When SrTh5Sb3 (I4/mmm) is calculated with r2SCAN+rVV10, the modulus of rigidity (G) is 27 GPa and the Young's modulus is 72 GPa.

We ran r2SCAN+rVV10 on trigonal RbK2Sc9Te12 (P-31m) and found that its modulus of rigidity (G) is 26 GPa and its Young's modulus is 65 GPa.

When rhombohedral Zr3Sn2N2 (R-3m) is calculated with r²SCAN, the modulus of rigidity (G) is 87 GPa and the Young's modulus is 216 GPa.

We ran r2SCAN+U+rVV10 on rhombohedral Co2TeO6 (R-3) and found that its modulus of rigidity (G) is 57 GPa and its Young's modulus is 139 GPa.

We ran r²SCAN on V5Mn4FeCu2 (Pmma) and found that its modulus of rigidity (G) is 75 GPa and its Young's modulus is 183 GPa.

We ran r²SCAN on orthorhombic Cs6Rb3Al3H4F14 (Immm) and found that its modulus of rigidity (G) is 17 GPa and its Young's modulus is 45 GPa.

We ran r²SCAN on monoclinic Cs2Bi4O11 (C2/m) and found that its modulus of rigidity (G) is 26 GPa and its Young's modulus is 68 GPa.

We ran r2SCAN+rVV10 on rhombohedral BiSc3Ge12Se18 (R-3) and found that its modulus of rigidity (G) is 29 GPa and its Young's modulus is 71 GPa.